Calculated properties

1. HfZrSi2 in P21/m: DFT-PBE length of lattice vector a 5.286 angstrom, b 3.800 angstrom, cell parameter along the c axis 6.960 angstrom, volumetric mass density 7.741 g/cm³, average nearest-neighbor distance 2.602 angstrom, conventional unit-cell parameter β 90.14 deg
2. ordered TiGe0.25Si1.75 in #5, uniaxial strain ∥ [010]: -2.4%: DFT-PBEsol length of lattice vector a 4.799 angstrom, b 8.029 angstrom, cell parameter along the c axis 8.544 angstrom, volumetric mass density 4.647 g/cm³, average nearest-neighbor distance 2.524 angstrom, shortest bond length from Si to its first coordination sphere 2.494 angstrom
3. GaTiTaO6 in #102, P = 5 GPa: DFT-PBE length of lattice vector a 4.639 angstrom, cell parameter along the c axis 9.023 angstrom, volumetric mass density 6.748 g/cm³, average nearest-neighbor distance 1.970 angstrom, shortest bond length from Ta to its first coordination sphere 1.986 angstrom, maximum first-shell Ta–neighbour separation r_max 1.997 angstrom
4. Ti3Fe2Si3 in #193: DFT-PBE length of lattice vector a 7.144 angstrom, cell parameter along the c axis 4.842 angstrom